Simulation summary

Crystal & Case & Theory & Remark & Result \\
\hline
H_fcc/Ru(0001) at θ_H = 1 & surface Ru atom (bonded to 2 H and 9 Ru, and to Zr of the adsorbate; level with the adsorbate-free surface's top heavy atom; one of 2 alike) beside intact adsorbed Zr(NMe2)4, coverage = 0.99/nm2 & r2SCAN ΔSCF on r2SCAN+rVV10 geometries & its lab check passed, but had no case like this; partly dissociated, with a bond stretched by over 18%; a bond of the surface opens & binding energy of the Ru 3d5/2 photoemission line (zero at the Fermi level, calibrated using one measured line) 279.70 eV; binding energy offset of the ruthenium 3d5/2 photoemission peak from the substrate's own peak -0.29 eV; initial-state contribution to the Ru 3d5/2 core-level shift relative to the substrate peak -0.27 eV; final-state contribution to the Ru 3d5/2 core-level shift relative to the substrate peak -0.02 eV \\
clean RuAl(110) slab & surface Ru atom (bonded to 6 Al and 4 Ru, and to 2 Cl of the adsorbate; 0.1 Å above the adsorbate-free surface's top heavy atom) beside reacted PCl3 (split into P (on Al and Ru) and 3 × Cl (on Al and Ru)), coverage = 1.00/nm2 & RPBE ΔSCF on r2SCAN+rVV10 geometries & its lab check passed, but had no case like this; its calibration, in a metal, may not carry over; other products may be lower & binding energy of the Ru 3d5/2 photoemission line (zero at the Fermi level, calibrated using one measured line) 278.77 eV \\